Simulation summary

La3Ir (space group Pnma)
functional: r2SCAN+D3(BJ)
formation energy per atom: -0.51 eV per atom

Zr4NbC5 (zirconium niobium carbide) (space group R-3m)
functional: DFT-r2SCAN
formation energy per atom: -1.00 eV per atom

Mg3CdZn2Te6 (magnesium cadmium zinc telluride) (space group Cm)
functional: SG4
remark: doubtful: it includes the strain energy of another functional's geometry
formation energy per atom: -0.53 eV per atom

Ag1 Cu3 Hf4 Mg4 Zn4 (space group P-43m)
functional: optB86b-vdW
remark: doubtful: it includes the strain energy of another functional's geometry
formation energy per atom: -0.15 eV per atom

B20 RuGe (space group P213)
functional: optB88-vdW
formation energy per atom: -0.19 eV per atom

ordered ScSe0.5S0.5 (space group R3m)
functional: PET-OMat-S (machine-learned potential)
formation energy per atom: -1.76 eV per atom

MgGaAs (magnesium gallium arsenide) (space group C2)
functional: r2SCAN+D3(BJ)-ATM+SOC
remark: doubtful: it includes the strain energy of another functional's geometry
formation energy per atom: -0.42 eV per atom

Pd1 S2 Se4 V2 (space group C2/m), nanosheet, 1 layer
functional: optPBE-vdW
remark: doubtful: it includes the strain energy of another functional's geometry
formation energy per atom: -0.54 eV per atom

C3 O1 Ti4 (space group R-3m)
functional: DFT-HSE06
remark: doubtful: it includes the strain energy of another functional's geometry
formation energy per atom: -1.46 eV per atom

KSn2Se4 (potassium tin selenide) (space group Cm)
functional: DFT-PBEsol
formation energy per atom: -0.57 eV per atom

Al1 Ga1 Ge1 O5 (space group Cmc21)
functional: TM
remark: doubtful: it includes the strain energy of another functional's geometry
formation energy per atom: -2.21 eV per atom

SrZnO2 (strontium zinc oxide) (space group Cmcm)
functional: optB88-vdW
formation energy per atom: -2.38 eV per atom